Computed values

Au2Cu3InSn6 (P-3m1) by WC => density of states N(E) averaged over approximately EF ± 0.4 eV 0.411 states/eV per atom
As1 Cu3 S2 Se2 (Fmm2, No. 42), Ge dopant on an As site (GeAs), 1-in-4 replacement by DFT (LDA) => density of states N(E) averaged over approximately EF ± 0.4 eV 0.368 states/eV per atom
Hf1 W2 (P63/mmc, No. 194) by DFT-HSE06 => density of states N(E) averaged over approximately EF ± 0.4 eV 0.354 states/eV per atom
Pt4 S1 Se6 Te1 (Cm, No. 8), neutral Pt monovacancy (VPt) (site 3 of 4), supercell size: 24 atoms by TM => density of states N(E) averaged over approximately EF ± 0.4 eV 0.472 states/eV per atom
CoAuCu4Sn6 (C2/m) by DFT-r2SCAN => density of states N(E) averaged over approximately EF ± 0.4 eV 0.380 states/eV per atom
Zr8IrPt15Ag8 (I-4m2) by r²SCAN+SOC => density of states N(E) averaged over approximately EF ± 0.4 eV 0.364 states/eV per atom
Ag1 Pd4 (C2/m, No. 12) by r²SCAN+D3(BJ) => density of states N(E) averaged over approximately EF ± 0.4 eV 1.366 states/eV per atom
Ni7 Pd3 (P-6m2, No. 187) by TPSS => density of states N(E) averaged over approximately EF ± 0.4 eV 1.600 states/eV per atom, electron spin polarization in an energy window around EF -61.11 %, largest single-site spin moment (m_max) 0.769 μ_B
Sn3AsTe2 (C2/m) by DFT-r2SCAN => density of states N(E) averaged over approximately EF ± 0.4 eV 0.398 states/eV per atom
Au1 C1 Nb2 (R-3m, No. 166) by WC => density of states N(E) averaged over approximately EF ± 0.4 eV 0.513 states/eV per atom
Zr3TiCo2Ni2Ge4 (Pm) by DFT (LDA) => density of states N(E) averaged over approximately EF ± 0.4 eV 0.700 states/eV per atom
Mo1 Ni2 Si2 (P4/mbm, No. 127), neutral Si monovacancy (VSi), supercell size: 30 atoms by DFT-PBEsol => density of states N(E) averaged over approximately EF ± 0.4 eV 0.571 states/eV per atom
Ga12 Ti1 Y3 (P4/mmm, No. 123) by DFT (LDA) => density of states N(E) averaged over approximately EF ± 0.4 eV 0.420 states/eV per atom
Pd5 Ti4 Zn1 (P4/mmm, No. 123), neutral Zn-on-Ti antisite (ZnTi) (site 1 of 2), supercell size: 40 atoms by DFT-r2SCAN => density of states N(E) averaged over approximately EF ± 0.4 eV 0.931 states/eV per atom
In3 Se4 (R-3m, No. 166), Re dopant on an In site (ReIn) (3-fold site), 1-in-12 replacement by r²SCAN+rVV10 => density of states N(E) averaged over approximately EF ± 0.4 eV 0.203 states/eV per atom, electron spin polarization in an energy window around EF -36.63 %, total magnetization of the cell 1.88 μ_B, largest single-site spin moment (m_max) 1.662 μ_B
Np1 O1 Se1 (P4/nmm, No. 129) by PBEsol+U (remark: doubtful) => density of states N(E) averaged over approximately EF ± 0.4 eV 0.873 states/eV per atom, electron spin polarization in an energy window around EF 60.18 %